gaseous B(SiH3)Cl2, name: dichloro(silyl)borane
functional: binary-encounter-Bethe (BEB) theory on G0W0 levels//ωB97X-D3(BJ)
remark: not checked against measurements
total cross section for ionization by electron impact at 100 eV: 12.3 Å²
total cross section for ionization by electron impact at 200 eV: 9.30 Å²
total cross section for ionization by electron impact at 500 eV: 5.25 Å²
total cross section for ionization by electron impact at 1000 eV: 3.13 Å²

gaseous GeCl3(hfac), name: trichloro(hexafluoroacetylacetonato)germane
functional: binary-encounter-Bethe (BEB) theory on G0W0 levels//ωB97X-D3(BJ)
remark: not checked against measurements
total cross section for ionization by electron impact at 100 eV: 29.3 Å²
total cross section for ionization by electron impact at 200 eV: 25.0 Å²
total cross section for ionization by electron impact at 500 eV: 15.6 Å²
total cross section for ionization by electron impact at 1000 eV: 9.72 Å²